DFT results

Calculations on hafnium on the scandium site (next to 7 Cu, 6 Sc and 1 Zn) in Sc-Cu-Zn compound Sc<sub>6</sub>Cu<sub>5</sub>Zn in Cmmm, no. 65 (1 of 18 replaced) with r2SCAN yield a substitution energy of 0.43 eV.

Calculations on cadmium on the gallium site (site 4 of 8) in ordered GaTe<sub>0.375</sub>Se<sub>0.375</sub>S<sub>0.25</sub> in Cm, no. 8 (1 of 16 replaced) with r²SCAN+D3(BJ) yield a substitution energy of 0.73 eV.

Calculations on phosphorus on the germanium site (site 1 of 6) in tin germanide SnGe<sub>11</sub> in P-4m2, no. 115 (1 of 44 replaced) with vdW-DF3-opt2 (remark: doubtful: it includes the strain energy of another functional's geometry) yield a substitution energy of 0.37 eV.

Calculations on silicon on the carbon site (next to 1 Nb and 5 Ti) in titanium niobium carbide Ti<sub>3</sub>Nb<sub>2</sub>C<sub>4</sub> in C2/m, no. 12 (1 of 12 replaced) with MACE-MPA-0 (machine-learned potential) yield a substitution energy of 2.69 eV.

With MACE-MPA-0 (machine-learned potential), we obtain for yttrium on the lanthanum site in strontium lanthanum silver selenide SrLaAgSe<sub>3</sub> in C2/m, no. 12 (1 of 6 replaced) a substitution energy of 0.27 eV.

With HSE06, we obtain for bismuth on the lead site (6-fold site) in ordered PbS<sub>0.5</sub>Te<sub>0.5</sub> in Pmc2<sub>1</sub>, no. 26 (1 of 16 replaced) a substitution energy of 1.18 eV.

With PET-OMAD-S (machine-learned potential), we obtain for yttrium on the scandium site (next to 4 Ga, 3 Pd and 1 Rh) in Sc-Rh-Pd-Ga compound Sc<sub>4</sub>RhPdGa<sub>2</sub> in R-3m, no. 166 (1 of 16 replaced) a substitution energy of 0.30 eV.

With SevenNet-l3i5+D3(BJ) (machine-learned potential), we obtain for germanium on the oxygen site in Föppl-structure LiO (1 of 16 replaced) a substitution energy of -1.48 eV.

Calculations on Br substituting for Te (site 3 of 3) in Mg4Zn4S5Te3 in P3m1 (1 in 9) with r²SCAN+D4 yield a substitution energy of 0.16 eV.

With N12, we obtain for phosphorus on the nitrogen site in AgH<sub>4</sub>WNS<sub>4</sub> in I-4, no. 82 (1 of 4 replaced) (remark: doubtful: it includes the strain energy of another functional's geometry) a substitution energy of 2.31 eV.

Calculations on phosphorus on the nitrogen site (site 6 of 6) in scandium gallium aluminum nitride Sc<sub>3</sub>GaAl<sub>2</sub>N<sub>6</sub> in P3m1, no. 156 (1 of 18 replaced) with r2SCAN yield a substitution energy of 1.59 eV.

Calculations on B substituting for Ga (site 2 of 3) in In2Ga5Sb7 in I-4m2 (1 in 10) with HSE06 (remark: doubtful: it includes the strain energy of another functional's geometry) yield a substitution energy of 2.08 eV.

Calculations on palladium on the silver site (next to 10 Ag and 2 Pt) in Pt-Ag compound PtAg<sub>8</sub> in I4/mmm, no. 139 (1 of 24 replaced) with r²SCAN+SOC (remark: doubtful: it includes the strain energy of another functional's geometry) yield a substitution energy of -0.18 eV.

Calculations on bromine on the selenium site (site 5 of 5) in Hf<sub>2</sub>TiSSe<sub>5</sub> in Cm, no. 8 (1 of 15 replaced) with r²SCAN+D3(BJ) yield a substitution energy of -0.49 eV.

With PBEsol, we obtain for germanium on the phosphorus site (next to 2 Al and 2 Ga) in ordered Ga<sub>0.25</sub>Al<sub>0.75</sub>P<sub>0.5</sub>Sb<sub>0.5</sub> in Cm, no. 8 (1 of 12 replaced) (remark: doubtful) a substitution energy of 1.23 eV.

With SCAN+rVV10, we obtain for lanthanum on the barium site in barium platinum gallium antimonide Ba<sub>2</sub>Pt<sub>4</sub>Ga<sub>3</sub>Sb in C222, no. 21 (1 of 6 replaced) (remark: doubtful: it includes the strain energy of another functional's geometry) a substitution energy of -0.99 eV.

With LDA, we obtain for copper on the chromium site in lanthanum chromium carbide La<sub>2</sub>Cr<sub>2</sub>C<sub>3</sub> in C2/m, no. 12 (1 of 8 replaced) (remark: doubtful: it includes the strain energy of another functional's geometry) a substitution energy of 1.51 eV.

Calculations on Be substituting for Pt in orthorhombic PtSi in Pnma (1 in 16) with PET-MAD-S 1.6 (machine-learned potential) yield a substitution energy of 2.11 eV.

Calculations on niobium on the hafnium site (8-fold site) in Hf-Sn compound Hf<sub>5</sub>Sn<sub>3</sub> in P6<sub>3</sub>/mcm, no. 193 (1 of 20 replaced) with r²SCAN+D3(BJ)-ATM+SOC (remark: doubtful: it includes the strain energy of another functional's geometry) yield a substitution energy of 0.10 eV.

With optPBE-vdW, we obtain for lutetium on the zirconium site in magnesium zirconium niobium oxide MgZrNb<sub>2</sub>O<sub>8</sub> in P2, no. 3 (1 of 4 replaced) (remark: doubtful: it includes the strain energy of another functional's geometry) a substitution energy of 2.16 eV.

With PET-OMAD-S+D3(BJ) (machine-learned potential), we obtain for lead on the indium site in scandium indium aluminum nitride Sc<sub>3</sub>In<sub>2</sub>AlN<sub>6</sub> in P2/m, no. 10 (1 of 4 replaced) a substitution energy of 2.19 eV.

Calculations on tellurium on the beryllium site in zincblende BeSe (1 of 27 replaced) with mBEEF (remark: doubtful: it includes the strain energy of another functional's geometry) yield a substitution energy of 5.61 eV.

Calculations on N substituting for Se (site 1 of 6) in MgCd2Se3 in P1 (1 in 12) with LDA (remark: doubtful: it includes the strain energy of another functional's geometry) yield a substitution energy of 2.20 eV.

With r2SCAN, we obtain for bromine on the selenium site in W<sub>3</sub>VS<sub>7</sub>Se in P3m1, no. 156 (1 of 4 replaced) (remark: doubtful: it includes the strain energy of another functional's geometry) a substitution energy of 1.14 eV.